First-principles data

AmP₃O₉ [No. 20] by r²SCAN -> effective hole mass along the crystallographic c axis 34 m0, hole effective mass along [010] 49 m0
CaCo(SeO₄)₂ [No. 148] by r²SCAN+U -> hole effective mass m_h* in the (001) plane 3.6 m0
GdMoN3 [C2/c] by r²SCAN -> m* of holes at 12° from the c-axis 0.67 m0, hole eff. mass (12° from bc-plane normal) 1.4 m0, hole effective mass along [010] 2.3 m0
Rb₂Si₄O₉ [No. 176] by r²SCAN -> hole effective mass m_h* in the (001) plane 4.2 m0, effective hole mass along the crystallographic c axis 1.5 m0
Ca₃MgO₄ (calcium magnesium oxide) [No. 123] by r²SCAN -> hole effective mass m_h* in the (001) plane 1.3 m0, effective hole mass along the crystallographic c axis 3.0 m0
NaIn(AsO4)F [C2/c] by r²SCAN -> hole eff. mass (18° from bc-plane normal) 2.8 m0, hole effective mass along [010] 5.1 m0, m* of holes at 18° from the c-axis 9.2 m0
K2Cr2UTe6 [C2/m] by r²SCAN+rVV10 -> hole effective mass along [010] 0.48 m0, hole effective mass along [100] 3.8 m0
C₈H₁₀O₄ [No. 2] by r²SCAN+rVV10 -> hole eff. mass (17° from bc-plane normal) 0.88 m0, m* of holes at 8° from the c-axis 5.2 m0, effective mass of holes at 12° to the ac-plane normal 7.6 m0
Rb₃PmSb₂Te₆ [No. 12] by r²SCAN+rVV10 -> hole effective mass along [100] 0.46 m0, hole effective mass along [010] 0.51 m0, hole effective mass perpendicular to the ab plane 39 m0
C₁₃H₁₆ClNOS [No. 2] by r²SCAN+rVV10 -> m_h* (17° from b) 3.0 m0, effective mass of holes at 19° to the a-axis 19 m0, hole effective mass perpendicular to the ab plane 48 m0
Re2Sb4O13 [P-1] by r²SCAN+rVV10 -> m_h* (12° from b) 1.4 m0, hole mass along an axis tilted 14° from [101] 3.4 m0, hole mass along an axis tilted 10° from [101̄] 5.3 m0
CsRuCl6 [R-3m] by r²SCAN+rVV10 -> hole effective mass m_h* in the (001) plane 1.5 m0, effective hole mass along the crystallographic c axis 4.9 m0
potassium barium phosphate [No. 62] by r²SCAN -> effective hole mass along the crystallographic c axis 4.7 m0, hole effective mass along [010] 5.9 m0, hole effective mass along [100] 6.0 m0
Cu2Al2TeS3 [C2] by r²SCAN -> m_h* (25° from c*) 0.46 m0, hole effective mass along [010] 1.2 m0, effective mass of holes at 25° to the a-axis 3.0 m0
Sm₃BiO₃ (samarium bismuth oxide) [No. 12] by r²SCAN -> hole effective mass along [010] 0.10 m0, hole eff. mass (17° from bc-plane normal) 2.9 m0, m* of holes at 17° from the c-axis 5.4 m0
TlNbV2O8 [Pnma] by r²SCAN -> hole effective mass along [100] 5.9 m0, effective hole mass along the crystallographic c axis 8.5 m0, hole effective mass along [010] 10 m0
Li₂BaGeS₄ [No. 121] by r²SCAN -> hole effective mass m_h* in the (001) plane 0.98 m0, effective hole mass along the crystallographic c axis 1.4 m0
TlTcH₂Br₈ [No. 12] by r²SCAN+rVV10 -> effective hole mass along the crystallographic c axis 0.43 m0, hole effective mass along [010] 6.6 m0, effective hole mass m_h along the reciprocal axis a* 22 m0
BaSr₄O₅ (barium strontium oxide) [No. 12] by r²SCAN -> hole effective mass along [010] 2.3 m0, hole eff. mass (26° from bc-plane normal) 2.6 m0, m* of holes at 26° from the c-axis 2.8 m0
Cs₂ZrBr₄F₂ [No. 12] by r²SCAN+rVV10 -> hole effective mass along [010] 2.1 m0, hole eff. mass (11° from bc-plane normal) 2.2 m0, m* of holes at 11° from the c-axis 5.4 m0
LaYCl₆ (lanthanum yttrium chloride) [No. 148] by r²SCAN+rVV10 -> hole effective mass m_h* in the (001) plane 5.4 m0, effective hole mass along the crystallographic c axis 4.7 m0
Li2Mo4O13 [P-1] by r²SCAN -> effective mass of holes at 15° to the a-axis 3.1 m0, effective mass of holes at 17° to the ac-plane normal 3.6 m0
Sr₂CaIn₂As₄ (strontium calcium indium arsenide) [No. 12] by r²SCAN+rVV10 -> m* of holes at 4° from the c-axis 0.29 m0, hole eff. mass (4° from bc-plane normal) 0.81 m0, hole effective mass along [010] 1.9 m0
HgTcF₆ (mercury technetium fluoride) [No. 12] by r²SCAN+rVV10 -> hole effective mass along [100] 9.6 m0